According to r2SCAN meta-GGA, ZrTi₂Sn in Cmcm, #63 has a Ti–Ti nearest-neighbor distance of 2.83 Å, a nearest-neighbour Ti–Sn distance of 2.92 Å and a nearest-neighbour Zr–Sn distance of 2.94 Å.